According to DFT (PBE), Re3FeAs10 (P-1, no. 2) has a net moment of 0.06 μB per atom.

According to DFT (PBE), MnAl3BC2 (P6_3/mmc, no. 194) has a net moment of 0.35 μB per atom.

According to PBE+U, NaMn2O3 (R-3m, no. 166) has a net moment of 1.33 μB per atom.

According to DFT (PBE), RbYCr2O6 (P4/mmm) (-3.6% uniaxial strain along [100], other dimensions held) has a net moment of 0.40 μB per atom.

According to r2SCAN meta-GGA, MnNi2V3O9 (Cmc2_1, no. 36) has a net moment of 0.80 μB per atom.

At the DFT (PBEsol) level, CoPtAl2 (P4/mmm) shows a net moment of 0.18 μB per atom.

At the DFT (PBE) level, AgFeC2O6 (R-3, no. 148) (-3% uniaxial strain along [0001], other dimensions held) (remark: not the ground state) shows a net moment of 0.50 μB per atom.

According to DFT (PBEsol), Co3Cu (I4/mmm, no. 139) (+0.8% biaxial strain in the (110) plane) has a net moment of 1.25 μB per atom.

According to r2SCAN meta-GGA, KTi2TaO6 (P4mm, no. 99) (at 10 GPa) (remark: not the ground state) has a net moment of 0.17 μB per atom.

According to HSE06 hybrid DFT, Fe2MnAlO6 (P4/mmm, no. 123) (at 8 GPa) has a net moment of 1.20 μB per atom.

According to DFT (PBE), NaCl-type NdTe has a net moment of 1.87 μB per atom.

At the rSCAN level, MoCo3 (Pm-3m) (on the lattice of TaCo3) shows a net moment of 0.31 μB per atom.

At the LDA+U level, brucite-type H2CoO2 (-1.5% biaxial strain in the (0001) plane) shows a net moment of 0.60 μB per atom.

According to PBE+U, Sr2NiAsO6 (Fm-3m, no. 225) has a net moment of 0.00 μB per atom.

According to DFT (PBE), MnBi2Se4 (C2/m, no. 12) has a net moment of 0.71 μB per atom.

At the r2SCAN meta-GGA level, MgMnO3 (R-3, no. 148) shows a net moment of 0.00 μB per atom.

At the DFT (PBE) level, MnZnOTe (P3m1, no. 156) (+2% biaxial strain in the (0001) plane) shows a net moment of 1.25 μB per atom.

At the DFT (PBEsol) level, Fe2SbTe (P-6m2, no. 187) (-0.8% uniaxial strain along [0001]) shows a net moment of 0.58 μB per atom.

At the DFT (PBEsol) level, MoTiV2O8 (Cm, no. 8) shows a net moment of 0.28 μB per atom.

According to HSE06 hybrid DFT, Cs2LiCoF6 (R-3m, no. 166) has a net moment of 0.40 μB per atom.

According to DFT-LDA, BaCaRu2O6 (P4/mmm, no. 123) (on the lattice of BaCaSn2O6) has a net moment of 0.33 μB per atom.

According to AM05, pyrophanite (MnTiO3) (R-3, no. 148) (-4.5% biaxial strain in the (0001) plane) has a net moment of 0.00 μB per atom.

At the PBE+U level, Na3MnO3 (P21/c) shows a net moment of 0.00 μB per atom.

According to vdW-DF-C09, Mo2VReS8 (P-6m2) (+2% biaxial strain in the (0001) plane) has a net moment of 0.09 μB per atom.

At the DFT (PBEsol) level, Au2MnGeS4 (I-42m, no. 121) shows a net moment of 0.61 μB per atom.

At the r2SCAN meta-GGA level, CoZnTe2 (P-4m2, no. 115) (+3% biaxial strain in the (001) plane) shows a net moment of 0.00 μB per atom.

At the DFT (PBE) level, MnCoPd3Ni3 (P-4m2, no. 115) (+3% biaxial strain in the (100) plane) shows a net moment of 1.07 μB per atom.

According to PBEsol0, SrFe2P4O14 (P-1, no. 2) (spins ferromagnetic) has a net moment of 0.48 μB per atom.

At the DFT-LDA level, SnVS2Se2 (P-6m2, no. 187) shows a net moment of 0.11 μB per atom.

At the DFT (PBE) level, an ultrathin sheet of CdNiTiTe4 (+1.5% biaxial strain in its plane) shows a net moment of 0.05 μB per atom.

At the r2SCAN meta-GGA level, Hf2ZrVO8 (Cmmm, no. 65) (-3.6% biaxial strain in the (001) plane) shows a net moment of 0.08 μB per atom.

At the DFT (PBEsol) level, CrNiSe2 (P-3m1, no. 164) (+1.6% uniaxial strain along [1-100]) shows a net moment of 0.57 μB per atom.